Calculated properties

Calculations on Cs3K3Br2ClI3 [Cm] with HSE06 (remark: doubtful: it includes the strain energy of another functional's geometry) yield an energy of mixing from CsKBrI and CsKClI in the R3m structure of 0.942 meV/atom.